Simulation summary

crystal  space group  case  method  remark  result
orthorhombic FeAl (iron monoaluminide)  Imma  neutral Al-site vacancy, simulation box of 36 atoms  SOGGA11  -  DOS within ~0.4 eV of E_F 0.952 states/eV per atom; spin polarization near E_F -19.56 %; net spin magnetization integrated over the cell 28.77 μ_B; maximum local spin moment 1.970 μ_B
monoclinic ordered Zr0.5Ti0.5Se2  P2/m  Gd-on-Ti substitution, 1-in-4 replacement  r2SCAN+D3(BJ)  -  DOS within ~0.4 eV of E_F 0.232 states/eV per atom; spin polarization near E_F 1.57 %; net spin magnetization integrated over the cell 6.934 μ_B; maximum local spin moment 6.775 μ_B
D03 Fe3Ge  -  Cu-on-Fe substitution (next to 8 Fe), 1-in-24 replacement  r2SCAN meta-GGA  -  DOS within ~0.4 eV of E_F 0.754 states/eV per atom; spin polarization near E_F -51.15 %; net spin magnetization integrated over the cell 55.57 μ_B; maximum local spin moment 2.760 μ_B
monoclinic Ag3Au3In2  C2  -  TM  doubtful  DOS within ~0.4 eV of E_F 0.319 states/eV per atom
tetragonal SrCa2Au  P4/mmm  -  AM05  -  DOS within ~0.4 eV of E_F 0.827 states/eV per atom
cubic ScMnNi4  F-43m  Cu-on-Ni substitution, 1-in-16 replacement  DFT (PBEsol)  -  DOS within ~0.4 eV of E_F 0.840 states/eV per atom; spin polarization near E_F -31.29 %; net spin magnetization integrated over the cell 20.39 μ_B; maximum local spin moment 3.791 μ_B
orthorhombic ordered Ta0.5Nb1.5Ru  Amm2  -  vdW-DF3-opt2  doubtful: the average over energy may be far from the value at the Fermi level itself, and can even change the other way  DOS within ~0.4 eV of E_F 0.874 states/eV per atom
hexagonal MgGa  P-6m2  -  mBEEF  -  DOS within ~0.4 eV of E_F 0.339 states/eV per atom